DFT results

Formula & Space group & System & Functional & Remark & Electron effective mass [m0] \\
\hline
titanyl fluoride & P4/mmm, No. 123 & P = 3 GPa & GGA-PBEsol & doubtful & 1.24 \\
Cd1 Mg1 O6 Sn4 & P3m1, No. 156 & - & revPBE & - & 0.54 \\
Ba1 Ca1 O6 Sn2 & Pm, No. 6 & - & GGA-PBEsol & - & 0.19 \\
La1 N2 O1 Ta1 & Fmmm, No. 69 & +2% strain along the [010] axis, no transverse cell relaxation & GGA-PBE & doubtful & 0.29 \\
Al1 N6 Sc3 Y2 & Cm, No. 8 & - & GGA-PBE & - & 0.24 \\
Al3 Ga3 N8 Y2 & Pm, No. 6 & - & GGA-PBE & - & 0.30 \\
Hf1 S6 Sn1 Zr1 & P3m1, No. 156 & using the HfZrSnSe$_6$ cell parameters & PBE+D3(BJ) & - & 0.61 \\
Mo1 S2 Se6 W3 & P3m1, No. 156 & uniaxially strained by -1.2% along [11$\bar{2}$0] & rev-vdW-DF2 & doubtful & 0.52 \\